Calculated properties

compound & symmetry & case & method & remark & net moment [μB/atom] \\
\hline
Pd2Ti3 & P4/mmm & (1 1 0) face, 6.0 Å thin film & PBEsol & - & 0.03 \\
Co3Ti2Sc & P4/mmm & - & r²SCAN & - & 0.34 \\
Ni3Pd4Co & P3m1 & (11-20) face, 3.9 Å thin film & HSE06 & - & 0.83 \\
Fe4NbHf5 & P4/mmm & (1 1 0) face, 6.6 Å thin film & PBEsol & - & 0.13 \\
ScMnRuSi2 & I-4m2 & - & optB88-vdW & - & 0.54 \\
GaNiSi2O6 & R3 & - & vdW-DF2 & - & 0.12 \\
VWTa2S8 & Pmm2 & - & r2SCAN+D3(BJ)-ATM & - & 0.19 \\
V4Fe5Al & P4/mmm & (101) surface, 11.1 Å film & PBEsol & doubtful & 0.12 \\
CrLiRb2Br6 & P-3m1 & (10-10) face, 6.3 Å thin film & HSE06 & - & 0.30 \\
Al2Rh3Fe & P4/mmm & (1 0 1) face, 5.6 Å thin film & N12 & - & 0.68 \\
MnScGe & P-62m & - & PBEsol & - & 0.70 \\
NiCo2 & I4_1/amd & - & r²SCAN & - & 1.43 \\
CuNaF3 & Pnma & - & r2SCAN+D3(BJ) & - & 0.20 \\
CoBaO3 & Cmcm & (1 0 0) face, 8.5 Å thin film & PBEsol & doubtful: the cells may be in different spin or electronic states, so their differences needn't come from the stated change & 0.47 \\
CrHf2Si2 & P4/mbm & (1 0 0) face, 16.0 Å thin film & r²SCAN & - & 0.45 \\
Hf6MnVN2 & Amm2 & - & LDA & - & 0.30 \\
CoIr3 & Imm2 & (1 0 0) face, 4.0 Å thin film & PBEsol & - & 0.63 \\
Al4Cu3Mn & P4/mmm & - & PBEsol & - & 0.15 \\
Au3Mn & - & thin (100)-oriented layer, ~8 Å thick, outermost Au replaced by Ag & r²SCAN & - & 1.11 \\
corundum-type V2O3 & R-3c & - & OFR2 & - & 0.80 \\
Ni3W & Pm-3m & - & TM & - & 0.45 \\
Au3Ti2 & P4/nmm & (1 0 0) face, 10.1 Å thin film & r²SCAN & - & 0.19 \\
Ti3In2 & - & (10-11) film, about 8 Å thick ({411} on the underlying cubic axes), with Al for the outermost In & HSE06 & - & 0.71 \\
CdCl2-type CoCl2 & R-3m & two-dimensional crystal, layer count 2 & PBEsol & - & 1.00 \\
PtV2Si2 & P4/mbm & (1 0 0) face, 12.4 Å thin film & PBEsol & - & 0.19 \\
CoCaF4 & I4_1/a & (0 0 1) face, 10.9 Å thin film & LDA & - & 0.50 \\
MnZr3Sc3Sb2 & P-62m & - & r²SCAN & - & 0.21 \\
CrTaB4 & P6/mmm & (11-20) face, 6.1 Å thin film & r²SCAN & - & 0.16 \\
Ga4Cr2Sc & I4/mmm & - & SOGGA & - & 0.07 \\
MnFe3Co & Cmmm & (100) surface, 7.9 Å film & HISS & doubtful: the cells may be in different spin or electronic states, so their differences needn't come from the stated change & 2.70 \\
Pt2VS4Te2 & C2/m & - & rVV10 & - & 0.15 \\
Ga3CoTi2 & P6_3/mmc & (10-10) face, 4.3 Å thin film & PBEsol & - & 0.34 \\